DFT results

Task: estimate the ωB97M-V without VV10//ωB97X-D3(BJ) result for gaseous CH2Ph (name: benzyl radical).
Answer: dipole moment 0.11 D

Q: What does r2SCAN+rVV10 give for trimethyl(pyrrolidino)silane adsorbed on β-Si3N4(0001) with 6.0 NH2 and 6.0 NH per nm² (coverage 0.67 per nm², intact)?
A: The deformation energy of the surface is 0.01 eV, the deformation energy of the adsorbate is 0.01 eV, the interaction energy of the deformed adsorbate and surface is -0.69 eV and the nonlocal dispersion term of the adsorption energy is -0.42 eV.

Q: What does rev-vdW-DF2 give for atomic chlorine adsorbed as a layer on Si-terminated Mo5Si3(110) (1.01 nm² cell)?
A: The work function (1.0 per nm²) is 4.98 eV, the mean Bader charge per adsorbate (1.0 per nm²) is -0.55 e, the work function (2.0 per nm²) is 5.03 eV, the mean Bader charge per adsorbate (2.0 per nm²) is -0.54 e, the work function (3.0 per nm²) is 5.06 eV and the mean Bader charge per adsorbate (3.0 per nm²) is -0.54 e.

Q: What does RPBE on r2SCAN+rVV10 geometries give for free-standing monolayer 1H-MoS2 at 6% biaxial tension with two S vacancies, one in each face and as close as possible, plus one adsorbed Pd atom (remark: not checked against measurements; leaving the opening costs more)?
A: The barrier to pass through the sheet from where it lands is 0.69 eV.

Q: What does r2SCAN+rVV10 with HSE06 band edges give for manganese on the cadmium site in ordered Mg0.75Cd0.25Te (space group #215) (an ordered alloy, in the growth that favours it most, with chemical potentials relative to the elements of -0.23 eV for Mn and 0 eV for Cd) (remark: not checked against measurements)?
A: The formation energy with Fermi level at valence band top (charge 0) is 0.11 eV and the formation energy with Fermi level in mid gap is 0.11 eV.

Q: What does r2SCAN give for an O atom (bonded to 2 In and 2 Ga; 3.84 Å from the defect) at an O vacancy holding one H (charge -1; as H on metal; the missing O was bonded to 1 In and 2 Ga; nearest metals Ga at 1.8 Å, Ga at 1.8 Å, In at 2.1 Å, Ga at 3.6 Å and Ga at 3.6 Å) in amorphous mixed oxide of indium, gallium and zinc in the atomic proportions 2:3:1 (remark: such values missed their lab check; a learned potential made the glass; it may ionize in a larger cell; metals trap two of the electrons, and in HSE06 such forms are almost never as stable as charge +1)?
A: The quadrupole coupling C_Q of ¹⁷O is -2.17 MHz and the field-gradient asymmetry η is 0.53.

Task: estimate the r2SCAN+rVV10 on rev-vdW-DF2 geometries result for an ordered monolayer of the alkene C8H8 (Si-H* + R-CH=CH2 → Si-CH2CH2R*, R = phenyl) on Si(111) with a full monolayer of atomic H in atop positions (3.91 molecules per nm², 2 per cell) (remark: not checked against measurements).
Answer: reaction energy per molecule (from the uncoated surface and the gas, negative if favourable) -1.76 eV

Q: What does LC-ωPBE-D3(BJ)/SMD//B3LYP-D4 give for F⁻ attack on a Hf(OH)3-OHf(OH)3 cluster representing HfO2 with Hf–O bond rupture in aqueous medium (no further explicit waters, etchant at 1 mol/L, a path on which the metal first binds the new group) (remark: this method missed its lab check; includes the metal's uptake of water; the metal may hold too few waters; with so few waters the separated reactants lie too high, so the etchant seems too reactive; forms with a further bridge, which can be much lower, were left out)?
A: The Gibbs energy of the reactant complex relative to the separated reactants (25 °C) is -37.8 kJ/mol, the Gibbs energy of the first transition state relative to the separated reactants (Hf-F forms, 25 °C) is -21.7 kJ/mol, the Gibbs energy of the first intermediate relative to the separated reactants (with the bond whole and a new group other than water on the metal, 25 °C) is -100.6 kJ/mol, the Gibbs energy of the second transition state relative to the separated reactants (H transfer, 25 °C) is 9.1 kJ/mol, the Gibbs energy of the second intermediate relative to the separated reactants (with the bond whole and a new group other than water on the metal, 25 °C) is -47.6 kJ/mol and the Gibbs energy of the third transition state relative to the separated reactants (Hf-O breaks, 25 °C) is 7.4 kJ/mol.

Task: estimate the r2SCAN result for an O atom (bonded to 1 In and 3 Zn; 3.43 Å from the defect) at an O vacancy (charge +2; the missing O was bonded to 2 In and 1 Ga; nearest metals In at 2.2 Å, Ga at 2.5 Å, In at 2.5 Å, Zn at 3.4 Å and In at 3.9 Å) in amorphous mixed oxide of indium, gallium and zinc in the atomic proportions 1:1:2 (remark: not checked against measurements; a learned potential made the glass; includes a lasting rearrangement of the glass; without the cell's charged background, about 0.2 eV higher per unit of positive charge; with the core hole its sign may differ).
Answer: initial-state O 1s binding-energy shift (relative to its element's mean in the defect-free film) 0.45 eV and initial-state O 1s binding-energy shift (relative to the same atom without the defect) 0.14 eV

Q: What does LC-ωPBE-D3(BJ)/SMD//B3LYP-D4 with no outer waters and a literature proton hydration energy give for the reaction [Pd(NH3)(H2O)3]²⁺ ⇌ [Pd(NH3)(OH)(H2O)2]⁺ + H⁺ in aqueous solution (remark: the same calculation in ωB97M-V/SMD missed its lab check; the method's mean absolute error on like measurements is 4.1 log units)?
A: The pKa at 25 °C is 2.6.

Task: estimate the ωB97M-V/C-PCM//B3LYP-D4 result for neutral aqueous hydrolysis of ZrF3–OZr(OH)3 (a cluster mimicking ZrO2) at the Zr–O bond (3 further explicit waters, in pure water, hydrolysis) (remark: this method missed its lab check; includes the metal's uptake of water; the metal may hold too few waters; forms with a further bridge, which can be much lower, were left out).
Answer: Gibbs energy of the reactant complex relative to the separated reactants (25 °C) -128.5 kJ/mol, Gibbs energy of the transition state relative to the separated reactants (Zr-O breaks, 25 °C) -77.6 kJ/mol and Gibbs energy of the product complex relative to the separated reactants (25 °C) -114.7 kJ/mol

Task: estimate the r2SCAN+rVV10 result for the reaction Hf(NMe2)4 → HfC8H24N4(H)* (in which the surface's O-H bond parts, with what it took from the surface in brackets; Hf(NMe2)4 = tetrakis(dimethylamido)hafnium) at a full inhibitor layer of hexanethiol (bound by HexSH + OH* → C6H13S* + H2O; 4.2 per nm²), less one molecule per cell, on amorphous HfO2 with 6.7 OH per nm² (1.19 nm² cell) (remark: not checked against measurements; one patch of a glass that a learned potential made; the reference layer relaxed to a lower form).
Answer: reaction energy (from the separated reactants to the adsorbed products) -1.11 eV

Q: What does r2SCAN+rVV10 give for a free-standing (0001) film of 2 cation layers cut from hexagonal (P-3m1) La2O3 (indexed on a 3.9 × 3.9 × 6.1 Å cell, bare) (remark: not checked against measurements)?
A: The surface energy (mean of both faces) is 0.96 J/m², the energy relative to the bulk hexagonal (P-3m1) phase is 804.9 meV per cation and the magnitude of the difference between its faces' vacuum levels is 0.00 eV.

Q: What does r2SCAN+rVV10 give for the etch step (*C)3SiF + HF(g) + H2O(g) → (*C)2SiF2 + *CH + H2O(g) (HF breaking the Si-C back bond, with H2O as the proton's relay) on (0001)-oriented 4H-SiC in which every outermost silicon atom carries one hydrogen atom (0.98 nm² cell) (remark: on the hexagonally stacked one of this polytype's two terraces)?
A: The length of the new Si-F bond in the product is 1.60 Å and the length of the new C-H bond in the product is 1.08 Å.

Task: estimate the ωB97X-D3(BJ) result for gaseous SiH2(CH3)(N(CH3)2).
Answer: dipole moment 1.14 D

Task: estimate the ωB97M-V//ωB97X-D3(BJ) result for gaseous Si(nPr)F3 (name: trifluoro(propyl)silane).
Answer: change in the cation's energy on relaxing from the neutral's geometry -1.06 eV

Task: estimate the r2SCAN+rVV10 result for anti-aligned bilayer PtS2 under interlayer sliding (initial stacking AbC AcB, final stacking AbC BaC) (at +2% biaxial strain, sites lettered from the bottom, anions in capitals) (remark: not checked against measurements).
Answer: peak interlayer shear stress 547 MPa, 2D elastic constant C11 of one layer 90.8 N/m and 2D elastic constant C12 of one layer 20.3 N/m

Q: What does optB88-vdW//rev-vdW-DF2 give for Ta(NH3)Cl adsorbed on (10-11)-oriented ε-TaN terminated by nitrogen atoms (remark: the same calculation in rev-vdW-DF2 missed its lab check; some starts fell apart, so it may be short-lived)?
A: The formation energy (against Ta(s), HCl(g), NH3(g) and H2(g)) is -2.82 eV.

Task: estimate the HSE06 result for V_O near the a-Al2O3/a-InGaZn4O7 interface (0.2 Å into the amorphous InGaZn4O7 from interface 2, at a site bonded to 1 Al + 1 In + 1 Zn) (remark: one site in one model; one charge is only metastable; the glass itself may hold the carrier; a lower structure may be missing; this method missed its lab check).
Answer: transition level above valence band of amorphous InGaZn4O7 (+2/+1) 2.71 eV, transition level below conduction band of amorphous InGaZn4O7 (+2/+1) -0.24 eV, transition level above valence band of amorphous Al2O3 (+2/+1) 2.82 eV and transition level below conduction band of amorphous Al2O3 (+2/+1) 2.62 eV

Q: What does TASK on r2SCAN+rVV10 geometries give for 2H-WS2 (P63/mmc) with As on 1.56% of the S sites (5.7×10²⁰ cm⁻³) (bulk layered crystal, periodic array of neutral dopants, at the undoped r2SCAN+rVV10 lattice, no spin-orbit coupling) (remark: not checked against measurements)?
A: The shift of the valence band edge on doping (aligned at the host's cores) is 0.068 eV, the spectral weight kept by the valence band edge is 97 %, the share of the valence band edge on As is 1.5 %, the shift of the conduction band edge on doping (aligned at the host's cores) is 0.014 eV, the spectral weight kept by the conduction band edge is 97 % and the share of the conduction band edge on As is 0.2 %.

Task: estimate the RPBE + transition-state theory with a kT/h prefactor result for N_2O≡Si dangling bond near the Si(001)/Si4O5N2 interface (1.9 Å into the amorphous Si4O5N2 from interface 1, total charge 0, reaction: Si• + HF → Si-F + H) (remark: one path at one site in one model; the bonds that change differ from those named; the released atom ends up bonded, not free; may include a change elsewhere in the stack; not checked against measurements).
Answer: log10 of the zero-point-corrected forward rate per second (at 125 °C) 1.5 and log10 of the zero-point-corrected forward rate per second (at 400 °C) 6.4

Task: estimate the ωB97X-D3(BJ) result for the transition state of the gas-phase abstraction Ni(dmap)2 + OH → Ni(CH3N(CH3)CH2CH(CH2)O)(dmap) + H2O (doublet path; dmap: 1-dimethylamino-2-propoxide).
Answer: C-H distance (breaking bond) 1.25 Å, C-H Mayer bond order (breaking bond) 0.63, O-H distance (forming bond) 1.27 Å and O-H Mayer bond order (forming bond) 0.43

Q: What does rev-vdW-DF2 give for the fragmentation of adsorbed SiHCH3 into CH3 and SiH adspecies on Si-terminated NiSi2(111) (remark: not checked against measurements)?
A: The reaction energy (each species adsorbed separately) is -0.24 eV.

Task: estimate the RPBE ΔSCF on r2SCAN+rVV10 geometries result for a surface O atom (bonded to 3 Ru; 1.2 Å below the surface's top heavy atom; one of 12 alike) of bare RuO2(110).
Answer: core-level O 1s binding energy (from the Fermi level, calibrated to one measured line) 529.77 eV and core-level O 1s binding-energy shift (relative to the substrate's own line) 0.23 eV

Task: estimate the r2SCAN+rVV10 result for a cubic ZnO (110) slab model (rock salt, Fm-3m, 3 cation layers, no substrate) (bare) (remark: not checked against measurements; it may have no barrier to the lower form; only metastable).
Answer: effective coordination number in cation layer 1 (counted from the surface, mean of both faces) 4.0 and effective coordination number in cation layer 2 (counted from the surface, mean of both faces) 6.0

Task: estimate the PBE0-D3(BJ) result for the gas-phase reaction GeH3(NCO) → GeH2 + HNCO (remark: not checked against measurements).
Answer: reaction enthalpy at 298 K 189.1 kJ/mol and reaction entropy at 298 K and 1 bar 141 J/(mol K)

Q: What does HSE06 on r2SCAN geometries give for an In atom (bonded to 6 O; to 7 O without the defect; 3.97 Å from the defect) at interstitial H (charge -1; as H on metal; nearest metals In at 1.8 Å, In at 2.1 Å, In at 3.1 Å, In at 3.5 Å and In at 3.7 Å) in amorphous In-Ga-O with In:Ga = 3:1 (remark: such values missed their lab check, which had only other elements; a learned potential made the glass; usually not the lowest form at this charge)?
A: The quadrupole coupling C_Q of ¹¹⁵In is -101 MHz.

Task: estimate the HSE06 on r2SCAN+rVV10 geometries result for polar orthorhombic (space group No. 29) ZrO2 with Sn on 6.25% of cation sites and uncompensated V_O on 3.12% of the O sublattice (stress-free, one quasi-random Zr30Sn2O62 cell, uniform polarization reversal with the polar and spacer layers swapping roles).
Answer: computed band gap (at the transition state) 3.42 eV

Q: What does PBEsol give for RuHfSi (space group #189) (r2SCAN structure)?
A: The mean Fermi velocity is 5.08 ×10⁵ m/s.

Task: estimate the B2GP-PLYP-D3(BJ)//ωB97X-D3(BJ) result for the process AlHF2(g) + e⁻ → AlHF(g) + F⁺(g) + 2e⁻ (remark: not checked against measurements).
Answer: thermochemical threshold energy at 0 K 24.10 eV

Task: estimate the DD-PBE0 result for substitutional Cl at the O site in low-density amorphous InGaZnO4 (ρ = 5.24 g/cm³) (at an O site originally bonded to Ga at 1.82 Å, Ga at 1.89 Å, Zn at 2.03 Å, Fermi level at the conduction band minimum, against ½Cl2 and ½O2) (remark: a learned potential made the glass; not checked against measurements; one site in one model).
Answer: formation energy (charge +1) 1.76 eV and formation energy (charge -1) 1.37 eV

Q: What does PBEsol on r2SCAN+rVV10 geometries give for a polar Pca2_1 Hf0.5Zr0.5O2(001) slab between the C faces of two TaC(111) electrodes shorted together (8 cation planes thick, ordered alloy, rock-salt TaC strained to fit the film, single domain, polarization counted from cubic fluorite) (remark: the same calculation in r2SCAN+rVV10 missed its lab check; an electrode reconstructed; an interface reacted; includes any change in the interface's bonding)?
A: The change in the electron barrier on polarization switching (pointing away from the electrode minus toward it) is -0.18 eV.